optB88-vdW run on Ge2Se7Sn6Te [I4/mmm] (remark: doubtful: it includes the strain energy of another functional's geometry) finished: formation energy = -0.4 eV/atom
MS1 run on Cr2Mn, slab cut parallel to the (0001) plane, about 12 Å thick ({111} on the underlying cubic axes), with V for the outermost Cr finished: work function = 3.4 eV
r²SCAN+SOC run on Mg3PtPd2 [P4/mmm], (110) surface, 12.7 Å film finished: work function = 4.1 eV
HSE06 run on Ca2SrTe3(010) slab [Immm], 12.8 Å film finished: calculated smallest direct gap = 2.568 eV
PBEsol run on GaIr4Y4 [C2/m] finished: density of states within about 0.4 eV of the Fermi level = 0.582 states/eV per atom
PBEsol run on Ag3SbF12 [P-1], neutral F vacancy (site 6 of 6), 32-atom cell, from the pure elements finished: formation energy = 3.1 eV
optB88-vdW run on GeHf2Sb [P6_3/mmc], neutral Ge-on-Hf antisite defect (Ge_Hf), 32-atom cell, from the pure elements (remark: doubtful: it includes the strain energy of another functional's geometry) finished: formation energy = 2.9 eV
HSE06 run on SnGe3Si6 [Imm2], neutral O interstitial, 30-atom cell, from the pure elements (remark: doubtful: it includes the strain energy of another functional's geometry) finished: formation energy = -2.9 eV